First-principles data

According to DFT (PBEsol), tetragonal Pt$_2$Ag$_2$AlAs (space group P4mm) has a heat of formation of -0.22 eV atom⁻¹.
According to GW (G0W0 from PBE), cubic barium titanate (space group Pm$\bar{3}$m) ([111] axis strained uniaxially by -1.2%) has a calculated smallest valence-to-conduction band gap at the same k-point of 3.120 eV. As measured, unstrained BaTiO3 (Pm-3m) has a band gap of 3.41 eV (thermal gap from high-temperature equilibrium conductivity (above 600 C), conductivity minimum vs PO2).
At the BLYP level, TlPbI3 (space group Pm-3m) shows a Hill shear modulus of 4.54 GPa, a Hill-averaged Young's modulus of 12.16 GPa, an elastic tensor component C$_{11}$ of 27.90 GPa, an elastic tensor component C$_{12}$ of 4.85 GPa and an elastic tensor component C$_{44}$ of 2.15 GPa.
According to MACE-MPA-0+D3(BJ) (machine-learned potential), tetragonal magnesium hafnate (space group P4mm) has a lowest optical phonon frequency at Γ (imaginary shown as negative) of 122.5 1/cm.
According to DFT-LDA, a freestanding sheet of ScTeCl (+2.4% in-plane uniaxial strain perpendicular to the shortest lattice vector) has an energy relative to the unstrained structure of 0.356 meV per atom and a σ$_{2D}$ (uniaxial, tensile positive) of 0.120 N/m.
According to PBE+D3(BJ), rhombohedral Sb$_2$SeTe$_2$ (space group R3m) ([1$\bar{1}$00] axis strained uniaxially by +1%) (remark: doubtful) has a lattice parameter c of 28.97 Å.
At the PW91 level, tetragonal LiBiCr$_4$O$_8$ (space group I$\bar{4}$m2) shows a maximum atom-resolved spin moment of 2.729 Bohr magnetons.
At the DFT (PBEsol) level, a sheet of VS2 shows a density of states N(E) averaged over approximately E$_F$ ± 0.2 eV of 0.629 states/eV per atom, a spin polarization P close to the Fermi level of -15.29 %, an average in-plane Young's modulus of the sheet of 97.11 N/m and a maximum atom-resolved spin moment of 0.559 Bohr magnetons.